1. trigonal GaAl2P3 (space group P3m1): DFT-LDA (remark: without LO-TO splitting) highest zone-center phonon 448 cm⁻¹
2. CdZnTe2 (space group P3m1), -1% biaxial strain in the (0001) plane: bond-order (force field) (remark: without LO-TO splitting) highest zone-center phonon 228 cm⁻¹